Simulation summary

tetragonal TiNbWAl₅ in P4/mmm, tungsten-site tantalum (Ta_{W}), substituted fraction x = 1/4 / HSE06 / density of states within about 0.4 eV of the Fermi level: 0.354 states/eV per atom
VPd2Au2 in I4/mmm / PBEsol / density of states within about 0.4 eV of the Fermi level: 0.777 states/eV per atom
tetragonal Mg₂YPt₉ in P4/mmm, magnesium-site copper (Cu_{Mg}), substituted fraction x = 1/4 / OFR2 / density of states within about 0.4 eV of the Fermi level: 0.801 states/eV per atom
Y4Cd4AlGa3 in Imm2 / BEEF-vdW / density of states within about 0.4 eV of the Fermi level: 0.572 states/eV per atom
trigonal Hf₃Ta₂NbN₆ in P3m1, neutral vacancy on the hafnium sublattice (V_{Hf}) (site 2 of 3), 48-site supercell / r²SCAN / density of states within about 0.4 eV of the Fermi level: 0.285 states/eV per atom
tetragonal Nb₄WCr₃N₄ in P4mm / HSEsol / density of states within about 0.4 eV of the Fermi level: 0.275 states/eV per atom
tetragonal LaY₂In₉ in P4/mmm, yttrium-site scandium (Sc_{Y}), substituted fraction x = 1/4 / optB88-vdW / density of states within about 0.4 eV of the Fermi level: 0.452 states/eV per atom
tetragonal BaLaRu₂Ge₂ in P4mm / AM05 / density of states within about 0.4 eV of the Fermi level: 0.656 states/eV per atom
rhombohedral Ag₂CuAl₄ in R3m, aluminum-site tin (Sn_{Al}) (next to 3 Ag, 6 Al and 3 Cu), substituted fraction x = 1/16 / r2SCAN+rVV10 / density of states within about 0.4 eV of the Fermi level: 0.315 states/eV per atom
hexagonal Fe₂Ni₇ in P6̄2m, iron-site zinc (Zn_{Fe}), substituted fraction x = 1/6 / rev-vdW-DF2 / density of states within about 0.4 eV of the Fermi level: 1.141 states/eV per atom / spin polarisation near the Fermi level: -44.51 % / net spin moment of the cell: 24.48 μB / largest spin moment on one atom: 2.604 μB
trigonal Sr₂RuGa₆ in P3̄, gallium-site indium (In_{Ga}), substituted fraction x = 1/18 / PBEsol / density of states within about 0.4 eV of the Fermi level: 0.446 states/eV per atom
CsCl-type YZn / LDA / density of states within about 0.4 eV of the Fermi level: 0.936 states/eV per atom